DFT results

formula & space group & theory & result \\
\hline
tetragonal V$_{5}$RhZn$_{2}$ & P$\bar{4}$m2 & PBEsol & elastic constant C33 372.5 GPa; elastic constant C44 64.35 GPa; Poisson's ratio (Hill average) 0.323; longitudinal speed of sound in a polycrystal 6.213 km/s; transverse speed of sound in a polycrystal 3.174 km/s; elastic Debye temperature 450.8 K \\
CaCdCu & P4/nmm & PBEsol & elastic constant C33 75.20 GPa; elastic constant C44 25.65 GPa; Drude plasma energy (mean over directions) 5.600 eV; Drude plasma energy (in the basal plane) 6.268 eV; Drude plasma energy (along c) 3.937 eV; resistivity times mean free path, ρλ (mean over directions) 11.72 10⁻¹⁶ Ω m² \\
tetragonal TiCuAu & I4mm & PBEsol & elastic constant C33 288.5 GPa; elastic constant C44 81.77 GPa; largest spin moment on one atom 0.229 μB \\
rhombohedral Cu$_{3}$TaSe$_{3}$Te & R3m & PBEsol & elastic constant C33 71.84 GPa; elastic constant C44 29.38 GPa; highest zone-centre vibration of the computed cell 276.8 cm⁻¹; Poisson's ratio (Hill average) 0.237; longitudinal speed of sound in a polycrystal 3.301 km/s; transverse speed of sound in a polycrystal 1.937 km/s \\
tetragonal Ti$_{6}$Si$_{2}$C & P4/mmm & PBEsol & elastic constant C33 198.7 GPa; elastic constant C44 82.70 GPa; Poisson's ratio (Hill average) 0.301; longitudinal speed of sound in a polycrystal 7.346 km/s; transverse speed of sound in a polycrystal 3.922 km/s; elastic Debye temperature 537.4 K \\
Rb3Cd2Cl7 & I4/mmm & PBEsol & elastic constant C33 44.18 GPa; elastic constant C44 6.89 GPa; Poisson's ratio (Hill average) 0.321; longitudinal speed of sound in a polycrystal 3.375 km/s; transverse speed of sound in a polycrystal 1.733 km/s; elastic Debye temperature 187.4 K \\
rhombohedral Pb$_{3}$SiO$_{6}$ & R$\bar{3}$ & PBEsol & elastic constant C33 252.7 GPa; elastic constant C44 53.84 GPa; Poisson's ratio (Hill average) 0.336; longitudinal speed of sound in a polycrystal 4.476 km/s; transverse speed of sound in a polycrystal 2.225 km/s; elastic Debye temperature 320.3 K \\
rhombohedral Mg$_{2}$NiZn$_{3}$ & R$\bar{3}$m & PBEsol & elastic constant C33 204.0 GPa; elastic constant C44 69.00 GPa; Poisson's ratio (Hill average) 0.226; longitudinal speed of sound in a polycrystal 5.566 km/s; transverse speed of sound in a polycrystal 3.312 km/s; elastic Debye temperature 444.7 K \\
tetragonal TaCoGe & P4/nmm & HSE06 & elastic constant C33 431.1 GPa; elastic constant C44 84.40 GPa; Poisson's ratio (Hill average) 0.301; longitudinal speed of sound in a polycrystal 5.467 km/s; transverse speed of sound in a polycrystal 2.919 km/s; elastic Debye temperature 404.2 K \\
tetragonal Mo$_{2}$Ni & I4/mcm & BEEF-vdW & elastic constant C33 354.1 GPa; elastic constant C44 105.2 GPa; Poisson's ratio (Hill average) 0.332; longitudinal speed of sound in a polycrystal 6.040 km/s; transverse speed of sound in a polycrystal 3.028 km/s; elastic Debye temperature 416.7 K \\
trigonal ordered Hf$_{0.5}$Zr$_{0.5}$SeTe & P$\bar{3}$m1 & optB88-vdW & elastic constant C33 38.90 GPa; elastic constant C44 11.08 GPa; Poisson's ratio (Hill average) 0.235 \\
Ta2W2Ru & I4/mmm & PBEsol & elastic constant C33 433.9 GPa; elastic constant C44 113.4 GPa; Drude plasma energy (mean over directions) 4.846 eV; Drude plasma energy (in the basal plane) 5.053 eV; Drude plasma energy (along c) 4.403 eV; resistivity times mean free path, ρλ (mean over directions) 10.70 10⁻¹⁶ Ω m² \\
tetragonal BaPt$_{2}$Cu$_{4}$ & I4/mmm & PBEsol & elastic constant C33 250.2 GPa; elastic constant C44 35.82 GPa; Poisson's ratio (Hill average) 0.344; longitudinal speed of sound in a polycrystal 4.061 km/s; transverse speed of sound in a polycrystal 1.980 km/s; elastic Debye temperature 263.8 K \\
tetragonal LaY$_{2}$O$_{4}$I & P4/mmm & PBEsol & elastic constant C33 76.91 GPa; elastic constant C44 2.12 GPa; Poisson's ratio (Hill average) 0.352 \\
BaCdPH & P63mc & PBEsol & elastic constant C33 77.54 GPa; elastic constant C44 37.01 GPa; Poisson's ratio (Hill average) 0.225; longitudinal speed of sound in a polycrystal 4.249 km/s; transverse speed of sound in a polycrystal 2.532 km/s; elastic Debye temperature 296.8 K \\
trigonal Cs$_{2}$LiIrBr$_{6}$ & P$\bar{3}$m1 & PBEsol & elastic constant C33 22.64 GPa; elastic constant C44 2.43 GPa; Poisson's ratio (Hill average) 0.287 \\
rhombohedral RbGdIn$_{2}$I$_{6}$ & R3 & HSE06 & elastic constant C33 10.37 GPa; elastic constant C44 3.83 GPa; largest spin moment on one atom 7.052 μB; Poisson's ratio (Hill average) 0.388; longitudinal speed of sound in a polycrystal 1.747 km/s; transverse speed of sound in a polycrystal 0.746 km/s \\
rhombohedral Rb$_{3}$ScBr$_{6}$ & R$\bar{3}$ & PBEsol & elastic constant C33 14.84 GPa; elastic constant C44 3.98 GPa; Poisson's ratio (Hill average) 0.362; longitudinal speed of sound in a polycrystal 2.271 km/s; transverse speed of sound in a polycrystal 1.055 km/s; elastic Debye temperature 105.6 K \\
AgLaCu & P4/nmm & PBEsol & elastic constant C33 84.85 GPa; elastic constant C44 25.20 GPa; Drude plasma energy (mean over directions) 4.170 eV; Drude plasma energy (in the basal plane) 4.545 eV; Drude plasma energy (along c) 3.295 eV; resistivity times mean free path, ρλ (mean over directions) 11.00 10⁻¹⁶ Ω m² \\
CaAlSi & I41md & PBEsol & elastic constant C33 158.6 GPa; elastic constant C44 42.96 GPa; Drude plasma energy (mean over directions) 3.954 eV; Drude plasma energy (in the basal plane) 4.114 eV; Drude plasma energy (along c) 3.612 eV; resistivity times mean free path, ρλ (mean over directions) 18.70 10⁻¹⁶ Ω m² \\
tetragonal ordered ZnS$_{0.25}$Te$_{0.75}$ & I$\bar{4}$2m & PBEsol & elastic constant C33 77.82 GPa; elastic constant C44 35.46 GPa; Poisson's ratio (Hill average) 0.297; longitudinal speed of sound in a polycrystal 4.061 km/s; transverse speed of sound in a polycrystal 2.182 km/s; elastic Debye temperature 246.5 K \\
trigonal Ti$_{2}$NbAlC$_{2}$ & P3m1 & PBEsol & elastic constant C33 305.5 GPa; elastic constant C44 142.3 GPa; Poisson's ratio (Hill average) 0.202; longitudinal speed of sound in a polycrystal 8.257 km/s; transverse speed of sound in a polycrystal 5.048 km/s; elastic Debye temperature 711.1 K \\
CaHgBr2 & R-3m & LDA & elastic constant C33 21.30 GPa; elastic constant C44 5.67 GPa; Poisson's ratio (Hill average) 0.296; longitudinal speed of sound in a polycrystal 2.156 km/s; transverse speed of sound in a polycrystal 1.161 km/s; elastic Debye temperature 122.8 K \\
Rb2GaF5 & P4/mmm & PBEsol & elastic constant C33 94.90 GPa; elastic constant C44 11.58 GPa; Poisson's ratio (Hill average) 0.269; longitudinal speed of sound in a polycrystal 3.408 km/s; transverse speed of sound in a polycrystal 1.917 km/s; elastic Debye temperature 239.2 K \\
tetragonal Hf$_{3}$TaC$_{4}$ & P4/mmm & PBEsol & elastic constant C33 599.7 GPa; elastic constant C44 190.3 GPa; Poisson's ratio (Hill average) 0.195; longitudinal speed of sound in a polycrystal 6.407 km/s; transverse speed of sound in a polycrystal 3.944 km/s; elastic Debye temperature 568.2 K \\
tetragonal SrCa$_{4}$Mg & P4/mmm & HSE06 & elastic constant C33 19.40 GPa; elastic constant C44 16.70 GPa; Poisson's ratio (Hill average) 0.262; longitudinal speed of sound in a polycrystal 4.115 km/s; transverse speed of sound in a polycrystal 2.337 km/s; elastic Debye temperature 222.6 K \\
Ti3MoC2N2 & P4mm & PBEsol & elastic constant C33 638.5 GPa; elastic constant C44 166.6 GPa; Poisson's ratio (Hill average) 0.231; longitudinal speed of sound in a polycrystal 9.559 km/s; transverse speed of sound in a polycrystal 5.654 km/s; elastic Debye temperature 875.6 K \\
tetragonal V$_{8}$Au & I4/mmm & PBEsol & elastic constant C33 300.1 GPa; elastic constant C44 68.84 GPa; Poisson's ratio (Hill average) 0.345; longitudinal speed of sound in a polycrystal 5.952 km/s; transverse speed of sound in a polycrystal 2.897 km/s; elastic Debye temperature 408.4 K \\
rhombohedral calcium zirconate & R3c & PBEsol0 & elastic constant C33 215.9 GPa; elastic constant C44 85.03 GPa; Poisson's ratio (Hill average) 0.284; longitudinal speed of sound in a polycrystal 7.751 km/s; transverse speed of sound in a polycrystal 4.257 km/s; elastic Debye temperature 602.6 K \\
tetragonal Ti$_{4}$MoRu$_{3}$ & P4/mmm & PBEsol & elastic constant C33 390.2 GPa; elastic constant C44 78.45 GPa; Poisson's ratio (Hill average) 0.315; longitudinal speed of sound in a polycrystal 6.365 km/s; transverse speed of sound in a polycrystal 3.306 km/s; elastic Debye temperature 452.6 K \\
TiTa2V3N6 & P3m1 & PBEsol & elastic constant C33 872.6 GPa; elastic constant C44 225.9 GPa; Poisson's ratio (Hill average) 0.213; longitudinal speed of sound in a polycrystal 8.283 km/s; transverse speed of sound in a polycrystal 4.999 km/s; elastic Debye temperature 780.9 K \\
trigonal Ba$_{2}$PbS$_{3}$ & P$\bar{3}$m1 & PBEsol & elastic constant C33 73.44 GPa; elastic constant C44 38.53 GPa; Poisson's ratio (Hill average) 0.278; longitudinal speed of sound in a polycrystal 3.984 km/s; transverse speed of sound in a polycrystal 2.208 km/s; elastic Debye temperature 236.6 K \\